Computed values

CaY3Te3I2 (No. 156) by r2SCAN+rVV10 => shear modulus μ 13 GPa, Young's modulus E 35 GPa
SnMoO4(101) surface (No. 52) by r2SCAN meta-GGA => surface formation energy 0.23 J/m2
Lu5AlTeO12 (No. 5) by HSE06 hybrid DFT => calculated smallest direct band-gap energy Eg,dir 4.76 eV, calculated SOC-corrected band gap 4.68 eV, mass density 8.64 g/cm³, energy above the convex hull of competing phases 24 meV/atom
delafossite AgRhO2, gap: HSE06, wavelength: 248, period: 100, width: 30, height: 150 by r2SCAN with the gap of HSE06, with independent particles => film n at 248 nm 2.83, k_film(248 nm) 1.44